First-principles data

crystal	case	functional	remark	result
amorphous SiO₂ surface with 4.1 OH groups per nm²	band of the Si-O stretch of OH bonded to Si (the lower in wavenumber of 2 such; one mode per cell) at the reacting site before the step O-H* + O-Hf(NEtMe)3* → (O)2Hf(NEtMe)2* + HNEtMe (earlier: Hf(NEtMe)4 binds at O-H and loses NEtMe as HNEtMe), A_cell = 1.5 nm²	PBEsol	one small patch, and a learned potential made the glass	mean bond length ⟨r⟩ of the stretching bonds 1.642 Å
reaction Ti(N(CH3)2)3Cp(g) + 5/2 SiH2Cl2(g) → TiSi2(s) + CpH(g) + 3 CH3NCH2(g) + 1/2 SiCl2(g) + 3/2 H2(g) + 4 HCl(g)	-	r2SCAN+rVV10//rev-vdW-DF2	this method missed its lab check, putting depositions too far uphill	electronic energy of reaction 8.73 eV; thermodynamic driving force as ΔG of reaction at 200 °C, each gas at 1 bar 3.79 eV; thermodynamic driving force as ΔG of reaction at 300 °C, each gas at 1 bar 2.89 eV; thermodynamic driving force as ΔG of reaction at 400 °C, each gas at 1 bar 1.98 eV
amorphous InZnO_x (In/Zn = 2/1)	In atom (bonded to 6 O; to 5 O without the defect; 2.63 Å from the defect) at interstitial H (charge +1; as a hydroxyl; nearest metals In at 2.6 Å, In at 2.6 Å, In at 2.6 Å, In at 2.7 Å and Zn at 2.8 Å)	r²SCAN	not checked against measurements; a learned potential made the glass; includes a lasting rearrangement of the glass; without the cell's charged background, about 0.2 eV higher per unit of positive charge; with the core hole its sign may differ	initial-state chemical shift of the In 1s binding energy from its mean in the defect-free film 0.06 eV; initial-state ΔBE(In 1s) vs. the same atom without the defect 0.03 eV
F_O in amorphous In-Ga oxide (In:Ga = 1:2)	mean of the values at the individual sites	r2SCAN + transition-state theory	a learned potential made the glass; not checked against measurements; a lower hop is often missed; one hop doesn't show how mobile it is	log10(rate/s⁻¹) of the lowest-barrier F hop to a new site, q = +1, T = 100 °C -10.4; log10(rate/s⁻¹) of the lowest-barrier F hop to a new site, q = +1, T = 250 °C -3.6; log10(rate/s⁻¹) of the lowest-barrier F hop to a new site, q = +1, T = 400 °C 0.1